We ran RPBE//r²SCAN+rVV10 on the reaction O-H* + AlMe3 → O-AlMe2* + CH4 (first ligand exchange) on Si(111), with one OH on each top Si atom (simulation cell of area 1.15 nm²) (remark: not checked against measurements; includes a rearrangement after desorption) and found that its gaseous product desorption energy is -0.27 eV. We ran r2SCAN meta-GGA on a defect pair of a substitutional manganese impurity at the gallium site and a substitutional boron impurity at the gallium site in GaN (charge 0, C1 symmetry, local vibrational mode: the 3rd highest of 9) (remark: may lie within the host's longitudinal optical band) and found that its harmonic vibrational frequency shift on substituting ¹⁰B for the defect's ¹¹B is 13.0 1/cm.